Simulation summary

Crystal & Symmetry & Case & Theory & Remark & Result \\
\hline
molybdenum rhenium sulfide (MoReS4) & P-6m2 & - & DFT (LDA) & - & electronic density of states near the Fermi level (within about 0.2 eV) 0.562 states/eV per atom \\
B2 NbRu & Pm-3m & - & DFT (PBE) & - & electronic density of states near the Fermi level (within about 0.2 eV) 1.591 states/eV per atom; Fermi-surface average of vF 3.086 10⁵ m/s \\
RuO2 & P42/mnm & - & WC & - & electronic density of states near the Fermi level (within about 0.2 eV) 0.545 states/eV per atom \\
barium titanium ruthenium oxide (Ba2TiRuO6) & P4/mmm & -1% biaxial strain in the (001) plane & DFT (PBEsol) & - & electronic density of states near the Fermi level (within about 0.2 eV) 0.369 states/eV per atom; DOS spin polarization near EF 10.96 %; largest local magnetic moment (spin contribution) 0.188 μB; energy relative to the unstrained structure 3.314 meV/atom; mean biaxial stress (tension positive) -3.840 GPa \\
aluminum lead telluride (AlPbTe) & R-3m & on the lattice of GaPbTe & rev-vdW-DF2 & - & electronic density of states near the Fermi level (within about 0.2 eV) 0.549 states/eV per atom \\
ordered Hf0.75Ti0.25N & Pm-3m & - & DFT (r2SCAN) & - & electronic density of states near the Fermi level (within about 0.2 eV) 0.376 states/eV per atom; G_VRH 179.9 GPa; aggregate Young's modulus Y (VRH) 447.2 GPa; C11 619.3 GPa; C12 125.7 GPa; C44 145.2 GPa \\
ordered Nb0.5Ta0.5Al3 & C2/m & +1% biaxial strain in the (001) plane & DFT (PBEsol) & - & electronic density of states near the Fermi level (within about 0.2 eV) 0.145 states/eV per atom \\
cobalt phosphide (CoP4) & Immm & - & DFT (LDA) & - & electronic density of states near the Fermi level (within about 0.2 eV) 0.488 states/eV per atom \\
Fe5Pt2Ni3 & P4/mmm & +1% biaxial strain in the (001) plane & DFT (r2SCAN) & - & electronic density of states near the Fermi level (within about 0.2 eV) 0.677 states/eV per atom; DOS spin polarization near EF -56.62 %; largest local magnetic moment (spin contribution) 3.106 μB \\
tantalum tungsten molybdenum silicide (TaWMoSi6) & Cm & - & DFT (PBEsol) & - & electronic density of states near the Fermi level (within about 0.2 eV) 0.254 states/eV per atom \\
HoCoCd2Ga3 & P-4m2 & +3% biaxial strain in the (001) plane & DFT (PBE) & - & electronic density of states near the Fermi level (within about 0.2 eV) 1.081 states/eV per atom; DOS spin polarization near EF -55.80 %; largest local magnetic moment (spin contribution) 3.505 μB; energy relative to the unstrained structure 16.94 meV/atom; mean biaxial stress (tension positive) 2.655 GPa \\
ordered Hf0.8Ti0.2N & C2/m & - & LDA (VWN) & - & electronic density of states near the Fermi level (within about 0.2 eV) 0.352 states/eV per atom \\
LiCu4PAs2 & P4/mmm & at 16 GPa & LAK & - & electronic density of states near the Fermi level (within about 0.2 eV) 0.266 states/eV per atom \\
SbVSe4 & - & 2D sheet & PBE+rVV10L & not the ground state & electronic density of states near the Fermi level (within about 0.2 eV) 0.651 states/eV per atom; DOS spin polarization near EF 34.55 %; largest local magnetic moment (spin contribution) 1.145 μB \\
intermetallic GdAu2 & P6/mmm & at 3 GPa & rSCAN & - & electronic density of states near the Fermi level (within about 0.2 eV) 0.624 states/eV per atom; DOS spin polarization near EF -7.27 %; largest local magnetic moment (spin contribution) 6.889 μB \\
intermetallic TiAl & P-6m2 & - & DFT (PBEsol) & - & electronic density of states near the Fermi level (within about 0.2 eV) 1.258 states/eV per atom; Fermi-surface average of vF 2.985 10⁵ m/s \\